Calculated properties

Within DFT-PBEsol, ScNbO4 (C2/c) is found to have a bulk elastic modulus of 163 GPa.